[PET-OMAD-S (machine-learned potential)] ordered AlSb₀.₂₅As₀.₇₅ (P4̄3m): longitudinal wave speed cL in a polycrystal = 5.274 km/s, speed of sound (shear waves, polycrystal) = 2.970 km/s, θD from elastic constants = 339.2 K
[PET-OMAD-S (machine-learned potential)] B2 nickel monoaluminide, under 5 GPa: longitudinal wave speed cL in a polycrystal = 6.580 km/s, speed of sound (shear waves, polycrystal) = 3.324 km/s, θD from elastic constants = 493.1 K
[PET-OMAD-S (machine-learned potential)] LiRuAl2 (Fm-3m): longitudinal wave speed cL in a polycrystal = 6.171 km/s, speed of sound (shear waves, polycrystal) = 3.332 km/s, θD from elastic constants = 467.2 K
[GGA-PBEsol] rock salt lithium chloride (Fm3̄m): longitudinal wave speed cL in a polycrystal = 5.547 km/s, speed of sound (shear waves, polycrystal) = 3.306 km/s, θD from elastic constants = 430.4 K [observed: longitudinal speed of sound = 5.26 km/s (NaCl structure, polycrystal, derived from elastic constants and density, VRH average), transverse speed of sound = 3.046 km/s (rock salt, 295 K, Hill average of single-crystal constants, ultrasonic pulse), Debye temperature = 420 K]
[PET-OMAD-S (machine-learned potential)] Ta₃InC (Pm3̄m): longitudinal wave speed cL in a polycrystal = 4.450 km/s, speed of sound (shear waves, polycrystal) = 2.022 km/s, θD from elastic constants = 270.4 K
[CHGNet 0.3.0 (machine-learned potential)] K2NaInF6 (Fm-3m): longitudinal wave speed cL in a polycrystal = 4.148 km/s, speed of sound (shear waves, polycrystal) = 2.210 km/s, θD from elastic constants = 288.1 K
[GGA-PBEsol] AlBN₂ (R3m), -2% (112̄0) biaxial strain: longitudinal wave speed cL in a polycrystal = 11.66 km/s, speed of sound (shear waves, polycrystal) = 6.405 km/s, θD from elastic constants = 1063 K
[MACE-MPA-0 (machine-learned potential)] TaWNbRu (F4̄3m): longitudinal wave speed cL in a polycrystal = 5.796 km/s, speed of sound (shear waves, polycrystal) = 2.807 km/s, θD from elastic constants = 369.9 K
[GGA-PBEsol] CrMo (Pm3̄m): longitudinal wave speed cL in a polycrystal = 6.882 km/s, speed of sound (shear waves, polycrystal) = 3.594 km/s, θD from elastic constants = 505.4 K
[PET-OMAD-S (machine-learned potential)] ScRh (R3̄m): longitudinal wave speed cL in a polycrystal = 5.207 km/s, speed of sound (shear waves, polycrystal) = 2.571 km/s, θD from elastic constants = 340.1 K [observed: ScRh (CsCl type, Pm-3m): Debye temperature = 409 K (calorimetric, extrapolated to 0 K)]
[GGA-PBEsol] ordered Mo₀.₇₅W₀.₂₅ (Fm3̄m): longitudinal wave speed cL in a polycrystal = 6.104 km/s, speed of sound (shear waves, polycrystal) = 3.260 km/s, θD from elastic constants = 435.5 K
[PET-OMAD-S (machine-learned potential)] CaTl₃ (Pm3̄m): longitudinal wave speed cL in a polycrystal = 2.404 km/s, speed of sound (shear waves, polycrystal) = 1.250 km/s, θD from elastic constants = 138.9 K